Computed values

Formula; Symmetry; Theory; Density [g/cm³]; Mean distance to the nearest neighbour [Å]; Lattice constant a [Å]; Lattice constant b [Å]; Lattice constant c [Å]; Mean distance from Nb to its 6 nearest neighbours [Å]
TaNbBr5Cl3; P1; PBE+D3(BJ); 4.733; 2.476; 6.946; 7.007; 7.348; 2.513